First-principles data

According to r2SCAN+rVV10 on r2SCAN geometries, the recoil ejection of Cl from the surface of Si(111):H (1 H per top Si) + 3.5 HCl/nm² (Cl recoil perpendicular to and away from the surface, outermost site, 1 Cl–Si surface bond, cell area 1.15 nm², 0 K) (remark: the same calculation in r2SCAN missed its lab check on differences between elements' cohesive energies) has a vertical dissociation energy for removing a neutral chlorine atom at fixed geometry of 4.49 eV.